Simulation summary

Q: What does rVV10 give for tetragonal antiperovskite Li2HOCl?
A: The bulk modulus is 30 GPa.

Q: What does DFT-PBEsol give for CdHg2ZnTe4 (Cm)?
A: The volume is 32.8 Å³/atom.

Task: estimate the DFT-PBEsol result for Sr3PbSb2O (I4mm).
Answer: hole mass (harmonic mean over directions) 0.204 m_e and energy of mixing from Sr4Sb2O and Pb4Sb2O in the I4mm structure -64.09 meV/atom

Q: What does DFT-PBEsol give for Nb2Co2GaSb(110) (I-42d) (slab thickness = 4.1 Å)?
A: The surface energy is 2.21 J/m2.

Q: What does PET-OMAD-S (machine-learned potential) give for the (001) surface of CaMg4Ag2 (P42/mnm) (11.3 Å film)?
A: The surface energy is 0.81 J/m2.

Task: estimate the MACE-MPA-0 (machine-learned potential) result for RhPt2Zn (R-3m).
Answer: elastic constant C44 66.81 GPa, Poisson's ratio (Hill average) 0.337, longitudinal speed of sound in a polycrystal 4.527 km/s, transverse speed of sound in a polycrystal 2.243 km/s and elastic Debye temperature 305.5 K

Task: estimate the DFT-PBEsol result for InAlS2 (Ima2).
Answer: transverse speed of sound in a polycrystal 2.438 km/s and elastic Debye temperature 282.9 K

Task: estimate the optB88-vdW result for Ba substituting for Sr in SrPdSn3 (I4mm) (1 in 5).
Answer: density of states within about 0.4 eV of the Fermi level 0.329 states/eV per atom

Q: What does MACE-MPA-0 (machine-learned potential) give for In4GaAs5 (I-4)?
A: The bulk modulus is 54 GPa.

Task: estimate the MS-B86bl result for Sc3SeS2(001) (Immm) (slab thickness = 11.1 Å).
Answer: density of states within about 0.2 eV of the Fermi level 0.517 states/eV per atom

Q: What does DFT-r2SCAN give for RbAmO2F2(11-20) (R-3m) (slab thickness = 4.2 Å)?
A: The magnetic moment is 0.67 μB/atom.

Task: estimate the optB88-vdW result for a neutral Ga vacancy (next to 2 Ga and 8 Nb) in Nb10Ga3Sn3 (P1) (32-atom cell, from the pure elements) (remark: doubtful: it includes the strain energy of another functional's geometry).
Answer: formation energy 2.74 eV

Q: What does r2SCAN+rVV10 give for InBi2 (P6/mmm)?
A: The volume is 30.7 Å³/atom.

Task: estimate the DFT-r2SCAN result for HfNb2Ga2(100) (P4/mbm) (slab thickness = 7.0 Å).
Answer: mean distance to the nearest neighbour 2.645 Å, distance between the film's outermost nuclei 5.524 Å and shortest distance between two atoms 2.571 Å

Q: What does SevenNet-0 (machine-learned potential) give for A-site-ordered perovskite YMn3Al4O12 (remark: not the ground state)?
A: The shear modulus (Hill average) is 110.2 GPa, the Young's modulus (Hill average) is 275.0 GPa, the elastic constant C11 is 319.9 GPa, the elastic constant C12 is 112.7 GPa, the elastic constant C44 is 114.8 GPa and the Poisson's ratio (Hill average) is 0.248.

Q: What does r2SCAN+D4 give for Ag substituting for Mg in MgIn2O4 (Imma) (1 in 4) (remark: doubtful: it includes the strain energy of another functional's geometry)?
A: The substitution energy is 6.57 eV.

Q: What does MS-PBEl give for Si_Ga in PtAuGa2 (P-3m1) (8.33% Si-doped)?
A: The density of states within about 0.4 eV of the Fermi level is 0.373 states/eV per atom.

Task: estimate the r2SCAN+SOC result for a neutral H interstitial in BaSr3Zn2 (C2/m) (36-atom cell, from the pure elements) (remark: doubtful: it includes the strain energy of another functional's geometry).
Answer: formation energy -0.78 eV

Task: estimate the DFT-r2SCAN result for BaMgGe (P4/nmm).
Answer: computed band gap 0.00 eV

Q: What does MACE-MPA-0 (machine-learned potential) give for K2NaBP2 (C2/m)?
A: The bulk modulus is 22 GPa.

Q: What does DFT-PBEsol give for NbRhSb(110) (F-43m) (slab thickness = 6.5 Å)?
A: The density of states within about 0.2 eV of the Fermi level is 0.562 states/eV per atom and the largest spin moment on one atom is 0.000 μB.

Task: estimate the DFT (LDA) result for Cr_Ge in GeCu2O4 (C2/c) (1 in every 4 substituted).
Answer: net spin moment of the cell 0.007 μB and largest spin moment on one atom 0.276 μB

Q: What does PET-MAD-S 1.6 (machine-learned potential) give for a neutral N vacancy (4-fold site) in Ca5TaN4F2 (Amm2) (36-atom cell, from the pure elements)?
A: The formation energy is 3.57 eV.

Task: estimate the DFT-HSE06 result for Hg3Zn2Te5(100) (C2) (slab thickness = 5.0 Å).
Answer: computed band gap 2.52 eV

Task: estimate the DFT-PBEsol result for neutral B_i in TaMo2RuGe8 (Pm) (24 atoms per supercell).
Answer: density of states within about 0.4 eV of the Fermi level 0.314 states/eV per atom

Q: What does rVV10 give for B4Te3SeS4 (P1) (remark: doubtful: the cell and its end members may not have kept one structure)?
A: The energy of mixing from BSeS and BTeS in the P-1 structure is 1.605 meV/atom.

Q: What does PET-MAD-S 1.6 (machine-learned potential) give for Y6Ru5Ag(001) (Immm) (slab thickness = 14.3 Å)?
A: The surface energy is 1.74 J/m2.

Task: estimate the MS0 result for FeAsP (P2/m).
Answer: volume 13.7 Å³/atom

Task: estimate the PET-OMat-S (machine-learned potential) result for PdNiGeSi (Pmc21) (remark: without LO-TO splitting).
Answer: highest zone-center phonon 336 cm-1

Task: estimate the DFT-HSE06 result for a slab cut parallel to the (100) plane of YMnFeGe2 (about 8 Å thick, with rhenium in place of the outermost manganese).
Answer: computed band gap 0.00 eV

Task: estimate the HISS result for double perovskite Ca2ScOsO6(010) (slab thickness = 11.2 Å) (remark: not the ground state).
Answer: electron affinity 3.55 eV

Q: What does DFT-r2SCAN give for Fe3Ni5 (R3m)?
A: The density of states within about 0.4 eV of the Fermi level is 0.921 states/eV per atom, the spin polarisation near the Fermi level is -70.37 % and the largest spin moment on one atom is 2.794 μB.